DFT results

DFT (r2SCAN) predicts that a (101)-oriented Sn2Zn2AsP3 surface (C2, no. 5) has a surface energy of 0.8 J/m2.